Simulation summary

- tetragonal barium silver antimonide (BaAg4Sb2) (P42/mnm, no. 136): PBEsol density of states within about 0.4 eV of the Fermi level 0.255 states/eV per atom
- hexagonal Ti4AlCN2 (P63/mmc, no. 194), Pb_Al, 25% Pb substitution: r2SCAN density of states within about 0.4 eV of the Fermi level 0.395 states/eV per atom
- tetragonal Pd14ZnAl intermetallic (P4/mmm, no. 123), Ni_Pd (site 1 of 5), on 1 of 28 sublattice sites: PBEsol density of states within about 0.4 eV of the Fermi level 1.176 states/eV per atom
- tetragonal Mg2MoPd9 intermetallic (P4/mmm, no. 123): r²SCAN+rVV10 density of states within about 0.4 eV of the Fermi level 0.722 states/eV per atom
- MnPt14Pd (P4/mmm): HSE06 density of states within about 0.4 eV of the Fermi level 0.684 states/eV per atom, spin polarisation near the Fermi level -29.36 %, largest spin moment on one atom 4.307 μB
- Ge5SnSiC (Cm): HSE06 density of states within about 0.4 eV of the Fermi level 0.072 states/eV per atom
- cubic palladium bismuth sulfide (PdBiS) (P213, no. 198), V_Pd (q = 0), 24 atoms/cell: optB88-vdW density of states within about 0.4 eV of the Fermi level 0.366 states/eV per atom
- triclinic La3NiCu3 intermetallic (P-1, no. 2), Pt_Cu (next to 2 Cu), on 1 of 12 sublattice sites: mBEEF density of states within about 0.4 eV of the Fermi level 0.716 states/eV per atom
- tetragonal Ti7Cu3Al4 intermetallic (P4mm, no. 99), Sn_Al (site 2 of 4), 25% Sn substitution: PBEsol density of states within about 0.4 eV of the Fermi level 0.994 states/eV per atom
- cubic barium magnesium oxide (Ba3MgO) (Pm-3m, no. 221), N_O, on 1 of 8 sublattice sites: PBEsol density of states within about 0.4 eV of the Fermi level 0.930 states/eV per atom
- cubic Sc3Ru3ZnGa8 intermetallic (Pm-3m, no. 221), far configuration: OFR2 density of states within about 0.4 eV of the Fermi level 0.405 states/eV per atom
- Ta5V5Ge6 (Amm2): r2SCAN density of states within about 0.4 eV of the Fermi level 0.592 states/eV per atom
- cubic HfB12 (hafnium dodecaboride) (Fm-3m, no. 225), Ga_B, 8.33% Ga substitution: HSEsol density of states within about 0.4 eV of the Fermi level 0.102 states/eV per atom
- cubic ScHfCuGa intermetallic (F-43m, no. 216): PBEsol density of states within about 0.4 eV of the Fermi level 0.768 states/eV per atom, spin polarisation near the Fermi level -0.97 %, largest spin moment on one atom 0.172 μB
- Zr3Ti4As4 (Immm): r²SCAN+D3(BJ) density of states within about 0.4 eV of the Fermi level 0.597 states/eV per atom
- L12 Fe3Ge, Ag_Ge, 25% Ag substitution: r2SCAN density of states within about 0.4 eV of the Fermi level 0.609 states/eV per atom, spin polarisation near the Fermi level -41.52 %, net spin moment of the cell 31.35 μB, largest spin moment on one atom 2.748 μB
- orthorhombic Ti3Mo13 intermetallic (Amm2, no. 38), Hf_Ti (next to 12 Mo and 2 Ti), on 1 of 6 sublattice sites: PBEsol density of states within about 0.4 eV of the Fermi level 0.609 states/eV per atom
- rhombohedral Ge7Si4C3 (R3m, no. 160), V_Si (q = 0) (site 4 of 4), 42 atoms/cell: PBEsol density of states within about 0.4 eV of the Fermi level 0.165 states/eV per atom
- tetragonal CaCo2SiGe (I4mm, no. 107): r2SCAN density of states within about 0.4 eV of the Fermi level 0.441 states/eV per atom
- tetragonal Pt2CoRu5Al8 intermetallic (I4/mmm, no. 139): r2SCAN density of states within about 0.4 eV of the Fermi level 0.449 states/eV per atom, energy of mixing from PtCo3Al4 and PtRu3Al4 in the P4/mmm structure -15.58 meV/atom
- orthorhombic Ca2CuO3 (dicalcium cuprate) (Immm, no. 71), Pt_Cu, 11.1% Pt substitution: vdW-DF-C09 density of states within about 0.4 eV of the Fermi level 0.116 states/eV per atom
- hexagonal yttrium gold silicide (YAuSi) (P63mc, no. 186), V_Au (q = 0), 24 atoms/cell: HSE06 density of states within about 0.4 eV of the Fermi level 0.268 states/eV per atom
- cubic ScCu4Al intermetallic (F-43m, no. 216), N_i (q = 0), 24 atoms/cell: MS-PBEl density of states within about 0.4 eV of the Fermi level 0.311 states/eV per atom
- Ag7Al (Fm-3m), Si substituting for Al, 1 in 4: MS-PBEl density of states within about 0.4 eV of the Fermi level 0.248 states/eV per atom
- orthorhombic CaIrRu intermetallic (Imma, no. 74): PBEsol density of states within about 0.4 eV of the Fermi level 1.185 states/eV per atom, shear modulus (Hill average) 47.91 GPa, Young's modulus (Hill average) 131.4 GPa, Poisson's ratio (Hill average) 0.371, longitudinal speed of sound in a polycrystal 4.684 km/s, transverse speed of sound in a polycrystal 2.121 km/s
- cubic Cu3AsS4 (P-43m, no. 215), Bi_As, on 1 of 4 sublattice sites: r2SCAN density of states within about 0.4 eV of the Fermi level 0.425 states/eV per atom
- orthorhombic NbCo3Ni3Al intermetallic (Amm2, no. 38): SOGGA density of states within about 0.4 eV of the Fermi level 1.041 states/eV per atom, spin polarisation near the Fermi level -34.10 %, largest spin moment on one atom 0.834 μB
- hexagonal niobium sulfide (Nb3S4) (P63/m, no. 176): TM density of states within about 0.4 eV of the Fermi level 0.446 states/eV per atom
- hexagonal Rh3Co intermetallic (P63/mmc, no. 194), V_Co (q = 0), 24 atoms/cell: HSE06 density of states within about 0.4 eV of the Fermi level 0.701 states/eV per atom, spin polarisation near the Fermi level -20.21 %, largest spin moment on one atom 2.483 μB
- Ba4Rh2AuZn (P-6m2), neutral Zn vacancy, 32-atom cell: r²SCAN+SOC density of states within about 0.4 eV of the Fermi level 0.702 states/eV per atom
- monoclinic hafnium zirconium titanium telluride (HfZr2TiTe8) (P2/m, no. 10), Br_Te (next to 1 Ti and 2 Zr), on 1 of 16 sublattice sites: HSE06+D3(BJ) density of states within about 0.4 eV of the Fermi level 0.282 states/eV per atom
- orthorhombic Ru2Rh3CoAl6 intermetallic (Fmmm, no. 69), Ga_Al (next to 4 Rh and 4 Ru), on 1 of 12 sublattice sites: HSE06 (remark: doubtful) density of states within about 0.4 eV of the Fermi level 0.190 states/eV per atom